DFT results

cesium iridium arsenide (CsIr<sub>2</sub>As<sub>2</sub>) (I4/mmm)
functional: PBEsol
total magnetic moment per atom: 0.00 μB/atom

HgIn2Se2 (P-6m2)
functional: r2SCAN
total magnetic moment per atom: 0.00 μB/atom

palladium molybdenum oxide (PdMo<sub>2</sub>O<sub>7</sub>) (C2)
functional: HSE06
total magnetic moment per atom: 0.00 μB/atom

SrZnBr4 (I41/a)
functional: r²SCAN+rVV10
total magnetic moment per atom: 0.00 μB/atom

strontium platinum phosphide (SrPt<sub>2</sub>P) (P6<sub>2</sub>22)
functional: r2SCAN
total magnetic moment per atom: 0.00 μB/atom

Be2(BO3)(OH)·H2O (P1)
functional: r²SCAN+rVV10
total magnetic moment per atom: 0.00 μB/atom

K2CdI2F2 (I4/mmm)
functional: vdW-DF3-opt2
total magnetic moment per atom: 0.00 μB/atom

Sn<sub>2</sub>Sb<sub>2</sub>Te<sub>5</sub> (P-3m1)
functional: optB86b-vdW
total magnetic moment per atom: 0.00 μB/atom

palladium thallium phosphide (Pd<sub>5</sub>TlP<sub>3</sub>) (Cmcm)
functional: r2SCAN
total magnetic moment per atom: 0.00 μB/atom

palladium phosphide (PdP) (P6<sub>3</sub>/mmc)
functional: r2SCAN
total magnetic moment per atom: 0.00 μB/atom

osmium phosphide (OsP<sub>4</sub>) (C2/m)
functional: r2SCAN
total magnetic moment per atom: 0.00 μB/atom

CsNa2LuF6 (P21)
functional: r2SCAN
total magnetic moment per atom: 0.00 μB/atom

LaCoIn<sub>5</sub> intermetallic (P4/mmm)
functional: PBE
total magnetic moment per atom: 0.00 μB/atom

potassium sodium oxide (K<sub>3</sub>NaO) (Pm-3m)
functional: r²SCAN+rVV10
total magnetic moment per atom: 0.00 μB/atom

NbO<sub>2</sub>(CNO) (C2)
functional: r²SCAN+rVV10
total magnetic moment per atom: 0.00 μB/atom

KLi(N<sub>3</sub>)<sub>2</sub> (I222)
functional: r2SCAN
total magnetic moment per atom: 0.00 μB/atom

cesium titanium oxide (Cs<sub>2</sub>TiO<sub>3</sub>) (Cmce)
functional: r2SCAN
total magnetic moment per atom: 0.00 μB/atom

bismuth niobium sulfide (BiNbS<sub>2</sub>) (P-6m2)
functional: r²SCAN+rVV10
total magnetic moment per atom: 0.00 μB/atom

zinc hydride (ZnH<sub>2</sub>) (I-42d)
functional: r2SCAN
total magnetic moment per atom: 0.00 μB/atom

Tl<sub>2</sub>Si<sub>4</sub>O<sub>9</sub> (P6<sub>3</sub>/m)
functional: r2SCAN
total magnetic moment per atom: 0.00 μB/atom

barium magnesium sulfide (BaMg<sub>2</sub>S<sub>3</sub>) (Cmc2<sub>1</sub>)
functional: r2SCAN
total magnetic moment per atom: 0.00 μB/atom

cesium thallium aluminum hydride (Cs<sub>2</sub>TlAlH<sub>6</sub>) (Fm-3m)
functional: HSE06
total magnetic moment per atom: 0.00 μB/atom

tetradymite-type Sb<sub>2</sub>Te<sub>2</sub>Se
functional: vdW-DF3-opt2
total magnetic moment per atom: 0.00 μB/atom

barium copper sulfide (BaCu<sub>2</sub>S<sub>2</sub>) (P-3m1)
functional: r²SCAN+rVV10
total magnetic moment per atom: 0.00 μB/atom

RaBaPd intermetallic (P2<sub>1</sub>3)
functional: r²SCAN+rVV10
total magnetic moment per atom: 0.00 μB/atom

strontium copper silicide (SrCuSi) (P2<sub>1</sub>3)
functional: r2SCAN
total magnetic moment per atom: 0.00 μB/atom

ScNbB4 (Immm)
functional: r2SCAN
total magnetic moment per atom: 0.00 μB/atom

Hf<sub>3</sub>TiN<sub>2</sub>Cl<sub>4</sub> (Pm)
functional: r²SCAN+rVV10
total magnetic moment per atom: 0.00 μB/atom

SiSeS (I2<sub>1</sub>2<sub>1</sub>2<sub>1</sub>)
functional: r²SCAN+rVV10
total magnetic moment per atom: 0.00 μB/atom

sodium lanthanum germanide (NaLaGe) (Pnma)
functional: r2SCAN
total magnetic moment per atom: 0.00 μB/atom

CdPSeS<sub>2</sub> (C2/m)
functional: rev-vdW-DF2
total magnetic moment per atom: 0.00 μB/atom

strontium calcium phosphide (SrCa<sub>8</sub>P) (P-3m1)
functional: r2SCAN
total magnetic moment per atom: 0.12 μB/atom